{"compound": "MnFe4Pt2Ni3", "space_group": "Pm", "system": "+1% uniaxial strain along [010], other dimensions held", "method": "MACE-MPA-0 (machine-learned potential)", "strain energy per atom [meV atom⁻¹]": 1.157, "stress along the uniaxial loading direction (positive for tension) [GPa]": 2.863}
{"compound": "CoBaSO", "space_group": "Cmcm", "system": "under uniaxial strain of +2.25% in the [010] direction", "method": "CHGNet 0.3.0 (machine-learned potential)", "strain energy per atom [meV atom⁻¹]": 0.730, "stress along the uniaxial loading direction (positive for tension) [GPa]": 0.521}
{"compound": "wurtzite cadmium sulfide", "space_group": "P6₃mc", "system": "under biaxial strain of -0.75% in the (0001) plane", "method": "PBE", "strain energy per atom [meV atom⁻¹]": 0.826, "mean in-plane stress σ_∥ (positive = tensile) [GPa]": -0.678}
{"compound": "AlN", "space_group": "F-43m", "system": "-0.8% biaxial strain in the (110) plane", "method": "PET-OMAD-S (machine-learned potential)", "strain energy per atom [meV atom⁻¹]": 1.864, "mean in-plane stress σ_∥ (positive = tensile) [GPa]": -3.518}
{"compound": "Ta2AsP", "space_group": "Imm2", "system": "+4.5% uniaxial strain along [010], other dimensions held", "method": "r²SCAN", "strain energy per atom [meV atom⁻¹]": 32.34, "stress along the uniaxial loading direction (positive for tension) [GPa]": 13.45}
{"compound": "La2S3", "space_group": "Pnma", "system": "+0.5% biaxial strain in the (001) plane", "method": "PBE", "strain energy per atom [meV atom⁻¹]": 0.484, "mean in-plane stress σ_∥ (positive = tensile) [GPa]": 0.600}
{"compound": "Fe₂BaPAs", "space_group": "I4mm", "system": "uniaxial [110] strain of +3.6%, laterally clamped", "method": "PET-OMat-S (machine-learned potential)", "strain energy per atom [meV atom⁻¹]": 11.52, "stress along the uniaxial loading direction (positive for tension) [GPa]": 5.028}
{"compound": "Hf2Zr2Ti3N7", "space_group": "R3m", "system": "-0.75% biaxial strain in the (0001) plane", "method": "PET-OMAD-S (machine-learned potential)", "strain energy per atom [meV atom⁻¹]": 1.468, "mean in-plane stress σ_∥ (positive = tensile) [GPa]": -2.997}
{"compound": "AlIn₂P₃", "space_group": "P3m1", "system": "under uniaxial strain of +1.6% in the [0001] direction", "method": "GFN1-xTB (tight binding)", "strain energy per atom [meV atom⁻¹]": 1.817, "stress along the uniaxial loading direction (positive for tension) [GPa]": 1.516}
{"compound": "Y3SiN4Br", "space_group": "P-43m", "system": "+3% shear strain between [110] and [001]", "method": "PBE", "strain energy per atom [meV atom⁻¹]": 2.317, "τ [GPa]": 1.533}
{"compound": "silicon diselenide", "space_group": "P3₁21", "system": "under biaxial strain of +0.5% in the (0001) plane", "method": "RPBE", "strain energy per atom [meV atom⁻¹]": 0.363, "mean in-plane stress σ_∥ (positive = tensile) [GPa]": 0.204}
{"compound": "Ni₂FeO₄", "space_group": "Fd3̄m", "system": "(001) in-plane biaxial strain of -2.25%, no out-of-plane cell relaxation", "method": "SevenNet-0 (machine-learned potential)", "strain energy per atom [meV atom⁻¹]": 10.92, "mean in-plane stress σ_∥ (positive = tensile) [GPa]": -8.459}
{"compound": "ordered Si₀.₅Ge₀.₅", "space_group": "P6₃mc", "system": "under biaxial strain of -3% in the (112̄0) plane", "method": "PET-OMAD-S (machine-learned potential)", "strain energy per atom [meV atom⁻¹]": 18.76, "mean in-plane stress σ_∥ (positive = tensile) [GPa]": -4.701}
{"compound": "Pb₆SeS₅", "space_group": "C2/m", "system": "under biaxial strain of +0.75% in the (010) plane", "method": "LDA", "strain energy per atom [meV atom⁻¹]": 0.808, "mean in-plane stress σ_∥ (positive = tensile) [GPa]": 0.766}
{"compound": "ordered Mg₀.₅Zn₀.₅", "space_group": "P6₃/mmc", "system": "under uniaxial strain of +1.2% in the [0001] direction", "method": "MACE-MPA-0 (machine-learned potential)", "strain energy per atom [meV atom⁻¹]": 0.333, "stress along the uniaxial loading direction (positive for tension) [GPa]": 0.497}
{"compound": "tetragonal scheelite bismuth vanadate", "system": "under uniaxial strain of -1.5% in the [110] direction", "method": "SevenNet-l3i5 (machine-learned potential)", "strain energy per atom [meV atom⁻¹]": 1.254, "stress along the uniaxial loading direction (positive for tension) [GPa]": -2.027}